SiHOC(CH3)(CHC(CH3)(O))_ad → acac_ad + SiH_ad on CoSi2(111) (Si termination), acac: acetylacetonate by optB88-vdW//rev-vdW-DF2 (remark: the same calculation in rev-vdW-DF2 missed its lab check; the barrier may be too low, as DFT didn't follow the whole path) -> activation barrier from the adsorbed reactant 1.05 eV